Within r²SCAN, a neutral Sr-site vacancy (VSr) in orthorhombic SrAu2In2 (space group Pnma, no. 62) (Sr-rich) is found to have a formation energy of 3.23 eV. A (013)-oriented surface of orthorhombic MnMoTeO6 (space group P21212, no. 18) (top layer half a layer of O, then half a layer of Te, O (out of MnO2), half a layer of O, Mo, half a layer of O, half a layer of O, half a layer of O, MnO (out of MnO2), half a layer of Te, MnO2, half a layer of O and Mo) was studied in r2SCAN+U+rVV10, where its specific surface energy equals 0.57 J/m². Within r2SCAN+rVV10, a (011)-oriented surface of beta-rhenium(IV) chloride (top layer Cl, then Cl, Cl and Cl) is found to have a local magnetic moment of the topmost Re atoms of 1.26 μB. Within HSE, W on the Hf site paired with a Zr-site vacancy (WHf–VZr) in monoclinic hafnium zirconate (space group Pc, no. 7) (an ordered alloy) (remark: some electrons of W_Hf–v_Zr(-8) may be the host's own; W_Hf–v_Zr(-8) may not be converged; the host may rearrange around W_Hf–v_Zr(-8); some electrons of W_Hf(-4) may be the host's own; v_Zr can rearrange into a lower defect; a level of W_Hf–v_Zr may be missing) is found to have a pairing energy (positive means attraction) for (W_Hf–V_Zr)^{8-} formed from W_Hf^{4-} + V_Zr^{4-} of -1.40 eV. Al in dilute solid solution in hexagonal zirconium monophosphide (space group P63/mmc, no. 194) was studied in r²SCAN (remark: it replaces Zr), where its ΔH_sol at saturation equals 1.27 eV and its solute-induced volume change equals -3.6 Å³ per solute atom. Within r2SCAN+rVV10, CH5B9Br5Cs (space group P4/nmm) is found to have a monolayer thickness t (top to bottom atomic plane) of 13.28 angstrom, a single-layer strain on separation from the parent crystal of -0.7 %, a basal spacing of the crystal of 10.39 angstrom and a nearest atom-pair distance across the interlayer gap of 2.55 angstrom. F on O's site in Zn4B6O13 (space group I-43m) (site 24g at 0.14 0.14 0.42) was studied in r2SCAN with HSE06 band edges, where its unpaired-electron count n_unp at a net charge of +1 equals 0.00, its unpaired-electron count n_unp at a net charge of 0 equals 1 and its unpaired-electron count n_unp at a net charge of -1 equals 0.00. B on the Mg site paired with Na on the Mg site (BMg–NaMg) in magnesium monoxide was studied in r²SCAN, where its pairing energy (positive means attraction) for (B_Mg–Na_Mg)^{0} formed from B_Mg^{1+} + Na_Mg^{1-} equals 0.85 eV, its pairing energy (positive means attraction) for (B_Mg–Na_Mg)^{1-} formed from B_Mg^{0} + Na_Mg^{1-} equals 0.19 eV and its pairing energy (positive means attraction) for (B_Mg–Na_Mg)^{2-} formed from B_Mg^{1-} + Na_Mg^{1-} equals -0.03 eV. Within r2SCAN with HSE06 band edges, Co on the Al site (CoAl) in monoclinic Ag2Al2Se3S (space group C2, no. 5) (remark: further charges may be stable) is found to have a (1−/0) defect level above the top of the valence band of 0.98 eV and a (1−/0) defect level below the bottom of the conduction band of 1.52 eV. A neutral Ta-site vacancy (VTa) in M-LiTa3O8 (site 8f at 0.24 0.09 0.75, Ta-rich) was studied in r²SCAN, where its energy of formation with atoms fixed at their unrelaxed positions equals 19.83 eV and its Δμ_tot equals 1 μB. Within r²SCAN, a (101)-oriented surface of tetragonal SnMoO4 (space group I41md, no. 109) (top layer Sn, then O and, on the other side, top layer O, then MoO2, O and Mo) is found to have a mean surface excess energy per unit area of 0.97 J/m² and an azimuthally averaged mean surface stress (tensile > 0) of 0.8 N/m. The (001) surface of Sr2Cu(BO3)2 (space group P21/c) (ending in 2 O over SrB) was studied in r²SCAN, where its empty surface state depth below EC equals 0.82 eV and its average surface stress (fxx + fyy)/2 (positive in tension) equals 0.6 N/m.